DFT results

We ran r²SCAN+rVV10 on a surface O atom (bonded to Ru, and to Ti of the adsorbate; 0.9 Å above the adsorbate-free surface's top heavy atom) beside reacted TiI4 (split into ITi (on O and Ru) and 3 × I (on Ru)) on (0001) face of ruthenium with 25% of its hcp hollows filled by oxygen in a 2×2 superstructure (coverage 0.99 per nm²) (remark: other products may be lower) and found that its bond length d(O-Ru) is 2.05 Å and its O–Ti bond length to the adsorbate is 1.72 Å. When an O atom (bonded to Ru; accepting an H bond from O; one of 2 alike) of intact adsorbed RuO4 on hydroxylated m-ZrO₂(1̄11) at a bridging OH coverage of 4.5 nm⁻² (coverage 0.75 per nm²) is calculated with r²SCAN+rVV10 (remark: a bond of the surface opens), the bond length d(O-Ru) is 1.71 Å, the r(H···A) as hydrogen-bond acceptor from O–H is 1.83 Å and the vertical distance above the highest heavy atom of the adsorbate-free surface is 1.6 Å.